Simulation summary

When Be3As2 in Ia-3 is calculated with r²SCAN, the volume is 14.9 Å³ per atom.